DFT results

At the r2SCAN level, W2Mo2Si7Ge (I4mm) (at 3 GPa) (remark: without LO-TO splitting) shows a highest zone-center phonon of 445 cm⁻¹.
In experiments on BiVO4 (phase not stated), the refractive index is 2.45 (at 670 nm, mean index). According to AK13, bismuth vanadium tetraoxide (C2) has a mean electronic relative permittivity of 4.300 and a long-wavelength refractive index (mean over directions) of 2.074.
At the PET-OMat-S+D3(BJ) (machine-learned potential) level, chalcopyrite zinc germanium dinitride ((001)-plane biaxial strain: +1%) shows an energy relative to the unstrained cell of 1.505 meV/atom and a mean in-plane stress, positive in tension of 2.078 GPa.
At the HSE06+D3(BJ) level, NbW2S4Te2 (Cm) (at 3 GPa) shows a volume of 18.3 Å³ per atom.
According to rev-vdW-DF2, Mn3Pb (P63/mmc) (remark: doubtful: it includes the strain energy of another functional's geometry) has a formation energy of 0.60 eV per atom.
According to PBEsol, GaSc4InN6 (P3m1) has a lowest optical phonon at the zone centre (negative if imaginary) of 82.91 cm⁻¹.
According to PET-OMAD-S (machine-learned potential), B3 magnesium selenide ((110)-plane biaxial strain: +3%) has a volume of 27.0 Å³ per atom.
At the MACE-MPA-0 (machine-learned potential) level, AgPt2Si (C2/m) shows a formation energy of -0.29 eV per atom.